First-principles data

Within DFT (r2SCAN), monoclinic Li2Np2VS6 (C2/m, No. 12) is found to have a m_h* along b of 4.0 mₑ, an effective hole mass 14° away from the [10−1] direction of 4.4 mₑ and an effective hole mass 16° away from the [101] direction of 12 mₑ.
Within DFT (r2SCAN), monoclinic CuPdF4 (Pc, No. 7) is found to have a hole effective mass at 6° from the c axis of 3.8 mₑ, a m_h* along b of 4.5 mₑ and an effective mass of holes at 6° to the bc-plane normal of 14 mₑ.
KThBr5 (Cmcm) was studied in r2SCAN+rVV10, where its effective hole mass parallel to a equals 4.2 mₑ, its m_h* along b equals 4.3 mₑ and its hole mass parallel to the c-axis equals 7.6 mₑ.
Within r2SCAN+U+rVV10, Cr(NH3)F3 (Aem2) is found to have a hole mass parallel to the c-axis of 5.7 mₑ, a m_h* along b of 9.9 mₑ and an effective hole mass parallel to a of 23 mₑ.
NiAl2S4 (P4122) was studied in DFT (r2SCAN), where its hole effective mass m_h* in the (001) plane equals 3.2 mₑ and its hole mass parallel to the c-axis equals 0.89 mₑ.
Within r2SCAN+rVV10, monoclinic B2S3 (P2_1/c, No. 14) is found to have a m_h* along b of 1.0 mₑ, a hole effective mass m_h* at 2° from [100] of 1.4 mₑ and a hole effective mass at 2 degrees from the direction perpendicular to the ab plane of 44 mₑ.
Ba2YMn2F11 (P32) was studied in r2SCAN+U, where its hole mass parallel to the c-axis equals 30 mₑ.
Within r2SCAN+rVV10, orthorhombic AmBr2 (Pnma, No. 62) is found to have a m_h* along b of 8.2 mₑ and a hole mass parallel to the c-axis of 38 mₑ.
CsTl(SH)2 (I4/m) was studied in r2SCAN+rVV10, where its hole effective mass m_h* in the (001) plane equals 1.2 mₑ and its hole mass parallel to the c-axis equals 1.4 mₑ.
trigonal CaFeTeO6 (P312, No. 149) was studied in r2SCAN+U, where its hole effective mass m_h* in the (001) plane equals 3.2 mₑ and its hole mass parallel to the c-axis equals 11 mₑ.
Within r2SCAN+rVV10, orthorhombic Pb3O2I2 (Pnma, No. 62) is found to have a m_h* along b of 0.92 mₑ, a hole mass parallel to the c-axis of 1.9 mₑ and an effective hole mass parallel to a of 3.1 mₑ.
orthorhombic La2NiGaSe5 (Cmc2_1, No. 36) was studied in DFT (r2SCAN), where its effective hole mass parallel to a equals 0.74 mₑ, its hole mass parallel to the c-axis equals 2.3 mₑ and its m_h* along b equals 2.9 mₑ.
Within DFT (r2SCAN), BaIrSbO6 (P312) is found to have a hole effective mass m_h* in the (001) plane of 1.7 mₑ.
Within r2SCAN+rVV10, triclinic SrAs2Se4 (P1, No. 1) is found to have an effective hole mass 15° away from the [110] direction of 0.55 mₑ, an effective hole mass 4° away from the [101] direction of 2.5 mₑ and an effective hole mass 16° away from the [1−1−1] direction of 5.0 mₑ.
Within r2SCAN+rVV10, orthorhombic AgAlTeSe (I2_12_12_1, No. 24) is found to have an effective hole mass parallel to a of 0.87 mₑ, a hole mass parallel to the c-axis of 0.99 mₑ and a m_h* along b of 1.1 mₑ.
Br (Cmce) was studied in r2SCAN+rVV10, where its m_h* along b equals 1.2 mₑ, its hole mass parallel to the c-axis equals 1.2 mₑ and its effective hole mass parallel to a equals 3.7 mₑ.
Ag2Co2GeO6 (C2/m) was studied in r2SCAN+U, where its hole effective mass at 5° from the c axis equals 1.1 mₑ, its m_h* along b equals 3.5 mₑ and its effective mass of holes at 5° to the bc-plane normal equals 9.6 mₑ.
Within r2SCAN+rVV10, monoclinic Na4CaGe2Se6 (C2, No. 5) is found to have an effective mass of holes at 2° to the bc-plane normal of 0.91 mₑ, a m_h* along b of 2.9 mₑ and a hole effective mass at 2° from the c axis of 4.8 mₑ.
monoclinic C4H3N3O4 (P2_1/c, No. 14) was studied in r2SCAN+rVV10, where its m_h* along b equals 2.6 mₑ, its effective mass of holes at 3° to the bc-plane normal equals 3.2 mₑ and its hole effective mass at 3° from the c axis equals 12 mₑ.
Within r2SCAN+rVV10, tetragonal Al2SbAs (I-42d, No. 122) is found to have a hole effective mass m_h* in the (001) plane of 0.50 mₑ and a hole mass parallel to the c-axis of 0.46 mₑ.
monoclinic GaI3 (P2_1/c, No. 14) was studied in r2SCAN+rVV10, where its m_h* along b equals 1.8 mₑ, its hole effective mass at 4° from the c axis equals 1.8 mₑ and its effective mass of holes at 4° to the bc-plane normal equals 3.5 mₑ.
tetragonal KReF8 (P4/nmm, No. 129) was studied in DFT (r2SCAN), where its hole effective mass m_h* in the (001) plane equals 12 mₑ.
Within r2SCAN+rVV10, triclinic C8H8Cl2N4Pd (P-1, No. 2) is found to have an effective hole mass parallel to a of 4.0 mₑ.
monoclinic C12H8N2O4Pd (P2_1/c, No. 14) was studied in r2SCAN+rVV10, where its effective hole mass parallel to a equals 0.82 mₑ.